[HSE06] SeSi4Sr3 in Pnma, no. 62: calculated band gap = 1.8 eV
[r2SCAN+rVV10] CsF12K3Mg4 in Cmcm, no. 63: volume = 13 Å³/atom